{"formula": "intermetallic RhSn₄", "sg": "P3₁21", "xc": "HISS", "density of states within about 0.4 eV of the Fermi level [states/eV per atom]": 0.228}
{"formula": "WTe2", "sg": "P-6m2", "case": "-0.5% biaxial strain in the (0001) plane", "xc": "r2SCAN", "remark": "doubtful", "electron effective mass [m_e]": 0.47}
{"formula": "WTi2Ge2Si4", "sg": "C2/m", "xc": "PET-MAD-S 1.6 (machine-learned potential)", "shear modulus (Hill average) [GPa]": 100.6, "Young's modulus (Hill average) [GPa]": 242.2, "Poisson's ratio (Hill average)": 0.203, "longitudinal speed of sound in a polycrystal [km/s]": 6.256, "transverse speed of sound in a polycrystal [km/s]": 3.819, "elastic Debye temperature [K]": 516.5}
{"formula": "lanthanum manganese ruthenium phosphide LaMnRuP₂", "sg": "F222", "xc": "HSE06", "remark": "doubtful: it includes the strain energy of another functional's geometry", "formation energy [eV/atom]": -0.75}
{"formula": "CdGeSe₄Sn₂", "sg": "Pm", "xc": "HSE06", "remark": "doubtful: it includes the strain energy of another functional's geometry", "formation energy [eV/atom]": -0.40}
{"formula": "intermetallic Mg₇Sn", "sg": "Fm3̄m", "case": "(001) biaxial strain, ε = +1%", "xc": "r2SCAN", "density [g/cm³]": 2.641, "mean distance to the nearest neighbour [Å]": 3.169, "shortest distance from Mg to its first shell of neighbours [Å]": 3.169, "longest distance from Mg to its first shell of neighbours [Å]": 3.199, "strain normal to the (001) plane [%]": -0.910}
{"formula": "barium tantalum cobalt oxide BaTaCoO₆", "sg": "P312", "case": "FM configuration", "xc": "optB86b-vdW", "remark": "doubtful: the cell isn't fully relaxed", "volume [Å³/atom]": 14.5}
{"formula": "indium gold bismuth antimonide In₂Au₄BiSb", "sg": "Amm2", "case": "uniaxial [010] strain of -0.8%", "xc": "r2SCAN", "volume [Å³/atom]": 22.4}
{"formula": "MnFe4Co4Ni", "sg": "P4mm", "case": "on the lattice of MnFe4Pt4Ni", "xc": "PBEsol", "density of states within about 0.2 eV of the Fermi level [states/eV per atom]": 1.177, "spin polarisation near the Fermi level [%]": -66.56, "largest spin moment on one atom [μB]": 3.524}
{"formula": "Bi₄Lu₅Sb", "sg": "I4/m", "xc": "r2SCAN", "volume [Å³/atom]": 29.5}
{"formula": "hafnium titanium vanadium telluride HfTiVTe₆", "sg": "P3m1", "case": "(0001) biaxial strain, ε = +1.6%", "xc": "rev-vdW-DF2", "magnetic moment [μB/atom]": 0.14}
{"formula": "lead cadmium selenide PbCd₂Se₃", "sg": "P3m1", "xc": "r2SCAN", "volume [Å³/atom]": 32.1}
{"formula": "Ba₂GeTe₃", "sg": "P3̄m1", "xc": "LDA", "volume [Å³/atom]": 35.2}
{"formula": "intermetallic MgPd₄Ag₄", "sg": "I4/mmm", "case": "(110) biaxial strain, ε = -1.5%", "xc": "r2SCAN", "calculated band gap [eV]": 0.00}
{"formula": "intermetallic Ti₅Ir₆Cu", "sg": "Immm", "xc": "MACE-MPA-0 (machine-learned potential)", "lowest optical phonon at the zone centre (negative if imaginary) [cm⁻¹]": 50.56}
{"formula": "Y5AgSe8", "sg": "I-4", "case": "+1.12% shear strain between [001] and [100]", "xc": "SevenNet-0 (machine-learned potential)", "energy relative to the unstrained cell [meV/atom]": 0.149, "shear stress [GPa]": 0.178}